At the r²SCAN level, RbTlHg2F8 in No. 10 shows a calculated lowest direct bandgap including spin-orbit interaction of 2.81 eV.